LiLuF4 in I41/a by DFT (r2SCAN) => energy above hull 0.0 meV/atom, cohesive energy 5.58 eV/atom, density 6.24 g/cm³ [experiment: density = 6.15 g/cm³]